Computed values

Compound	Case	Theory	Result
yttrium and germanium co-doped monoclinic ZrO₂ (P21/c) on 6.25% and 3.12% of cation sites respectively, with 1.56% of O sites vacant for charge compensation	stress-free, one quasi-random Zr29Y2GeO63 cell	r2SCAN+rVV10	mean Bader charge on Y atoms 2.24 e; mean Bader charge on Zr atoms 2.68 e; mean Bader charge on Ge atoms 2.46 e; mean Bader charge on O atoms -1.34 e
Y/Ta co-doped tetragonal Hf₀.₅Zr₀.₅O₂ (P42/nmc) with 6.25% Y and 6.25% Ta on the cation sites	clamped to the polar phase's (001) plane at -2% biaxial strain, in its own lowest orientation, one quasi-random Hf14Zr14Y2Ta2O64 cell	r2SCAN+rVV10	mean Bader charge on Y atoms 2.26 e; mean Bader charge on Hf atoms 2.73 e; mean Bader charge on Zr atoms 2.70 e; mean Bader charge on Ta atoms 3.00 e; mean Bader charge on O atoms -1.35 e
yttrium and gadolinium co-doped monoclinic Hf₀.₅Zr₀.₅O₂ (P21/c) on 3.12% and 3.12% of cation sites respectively, with 1.56% of O sites vacant for charge compensation	stress-free, one quasi-random Hf15Zr15YGdO63 cell	r2SCAN+rVV10	mean Bader charge on Y atoms 2.25 e; mean Bader charge on Hf atoms 2.72 e; mean Bader charge on Zr atoms 2.68 e; mean Bader charge on Gd atoms 2.20 e; mean Bader charge on O atoms -1.36 e
tetragonal (P42/nmc) HfO2 with Y on 6.25% of the cation sites, compensating vacancies on 1.56% of the O sites and uncompensated vacancies on 3.12% of the O sites	stress-free, one quasi-random Hf30Y2O61 cell	r2SCAN+rVV10	mean Bader charge on Y atoms 2.26 e; mean Bader charge on Hf atoms 2.65 e; mean Bader charge on O atoms -1.38 e